DFT results

Q: What does r2SCAN+rVV10 give for a 2D slab of SnPbO2?
A: The ionization energy is 4.9 eV.

Task: estimate the r2SCAN+D3(BJ)-ATM result for a bismuth-for-tantalum substitution (BiTa) in TaWSSe3 (P3m1) (substitution level 1/4).
Answer: density of states within about 0.4 eV of the Fermi level 0.200 states/eV per atom

Q: What does r2SCAN give for the pyrite-type ruthenium diselenide (001) surface (11.9 Å thick film)?
A: The ionization energy is 5.1 eV.

Q: What does RPBE give for a neutral silicon-on-hafnium antisite (SiHf) (site 3 of 3) in ordered HfSn0.25Ge0.25Si0.5O4 (P-4m2) (pure-element reservoirs, 24-atom supercell) (remark: doubtful: it includes the strain energy of another functional's geometry)?
A: The formation energy is 5.7 eV.

Task: estimate the r2SCAN result for the rock-salt aluminium arsenide (001) surface (Fm-3m) (7.9 Å thick film).
Answer: mean distance to the nearest neighbour 2.572 Å, distance between the film's outermost nuclei 5.458 Å and shortest distance between two atoms 2.508 Å

Q: What does PBE give for a (001) slab of manganese aluminum germanide (ca. 12 Å thick)?
A: The magnetic moment is 0.7 μB per atom.

When Sb2S3 (amorphous) is measured, the formation enthalpy is -35.2 kcal/mol, or -0.305 eV/atom (298 K, orange form).
Q: What does r2SCAN+D3(BJ) give for antimony(III) sulfide (C2/m) (remark: doubtful: it includes the strain energy of another functional's geometry)?
A: The formation energy is -0.3 eV per atom.

Task: estimate the r2SCAN result for an indium-for-cadmium substitution (InCd) in a sheet of cadmium(II) chloride (In doping level: 25%) (remark: doubtful).
Answer: net spin moment of the cell 1 μB and largest spin moment on one atom 0.422 μB